DFT results

SiHOH* → OH* + SiH* on Mo(321)
functional: optB88-vdW//rev-vdW-DF2
remark: the same calculation in rev-vdW-DF2 missed its lab check; further bonds break past the saddle
activation energy from the adsorbed reactant: 0.21 eV

Si(OSiH3)2(OH)-Cl + HF2⁻ (aqueous Si–Cl cleavage, cluster model of residual Cl in SiO2), 3 additional explicit H₂O, etchant at 1 mol L⁻¹, alternative pathway (associative) rather than the lowest found
functional: r²SCAN-D4/SMD//B3LYP-D4
remark: this method missed its lab check
Gibbs free energy barrier at 25 °C (largest rise from the reactants or any preceding minimum): 29.9 kJ/mol

CF3CH⁻ formation by gas-phase elimination of atomic H from CF3CH2⁻, parent molecule: 2,2,2-trifluoroethyl radical
functional: ωB97M-V//ωB97X-D3(BJ)
remark: not checked against measurements
reaction energy for dissociation at 0 K: 4.25 eV

an isolated pair of neutral Cl and Y atoms, lowest electronic state found, relative to the separate atoms
functional: scalar-relativistic Hartree-Fock
remark: not checked against measurements
interatomic potential at 0.5 Å: 1256.1 eV
interatomic potential at 0.6 Å: 722.1 eV
interatomic potential at 0.7 Å: 453.7 eV
interatomic potential at 0.8 Å: 299.0 eV
interatomic potential at 0.9 Å: 199.1 eV
interatomic potential at 1 Å: 130.9 eV

α-alumina, H-C pair (H_i–C_O), charge +1, atom: O with 1 C at 1.71 Å and 3 Al at 1.84 to 2.04 Å, 1.7 Å from the defect
functional: HSE06 ΔSCF on r²SCAN geometries
remark: such values missed their lab check
O 1s core-level binding energy shift from the defect-free crystal: 1.38 eV

F on O's site in amorphous In-Zn oxide (In:Zn = 1:1), at an O site originally bonded to Zn at 1.95 Å, In at 2.07 Å, Zn at 2.08 Å, In at 2.14 Å, Fermi level at the conduction band minimum, against ½F2 and ½O2
functional: HISS
remark: a learned potential made the glass; not checked against measurements; one site in one model; the ion has left its site, so it's more like an interstitial near a neutral vacancy
energy of formation for charge state -1: 1.41 eV

amorphous-phase Si2N2O, one N2 molecule, deepest energy well in a single cell, centered 2.62 Å from the closest atom of the undisturbed matrix, with a closest contact of 2.55 Å between N and O
functional: PBE0-D3(BJ) on r²SCAN+rVV10 geometries
remark: not checked against measurements; a learned potential made the glass; for the intact gas, which may also react with the glass
solution energy E_sol (gas-phase reference, negative = bound): 0.19 eV

gaseous Sb(SiH3), name: (silyl)antimony
functional: ωB97M-V without VV10//ωB97X-D3(BJ)
remark: not checked against measurements
mean static electronic polarizability ⟨α⟩: 11.4 Å³

single Rh adatom on a free-standing pristine GaS monolayer, transition state for permeation through the layer
functional: r²SCAN+rVV10
distortion energy of the sheet: 2.42 eV

gas-phase dissociative ionization e⁻ + Zn(nBu) → Zn + nBu⁺ (rearranged) + 2 e⁻
functional: ωB97M-V//ωB97X-D3(BJ)
remark: not checked against measurements
thermodynamic threshold energy at 0 K: 7.39 eV

one Sc atom on free-standing monolayer 1T-ZrS2 with one S vacancy in the upper face, where it lands from above
functional: r²SCAN+rVV10
q_Bader(Sc): 1.21 e
Sc magnetic moment (Hirshfeld): 0.40 Bohr magnetons
total magnetic moment: 1 Bohr magnetons
shortest Sc–S distance d_min: 2.42 Å
shortest Sc–Zr distance d_min: 3.19 Å

chd adsorbed on N/Ti-terminated TiN(100), chd: 1,3-cyclohexadiene
functional: detailed balance with unit sticking on optB88-vdW//rev-vdW-DF2
remark: the same calculation in rev-vdW-DF2 missed its lab check on binding energies
desorption rate constant at 200 °C, log10(k/s⁻¹): 7.5
desorption rate constant at 300 °C, log10(k/s⁻¹): 9.1
desorption rate constant at 400 °C, log10(k/s⁻¹): 10.2